First-principles data

Compound & Symmetry & Theory & Remark & Formation energy referenced to the P6222 phases of TiO$_2$ and GeO$_2$ [meV per atom] \\
\hline
Ti$_2$GeO$_6$ & C222 & MACE-MPA-0 (machine-learned potential) & doubtful: the cell and its end members may not have kept one structure & -23.02 \\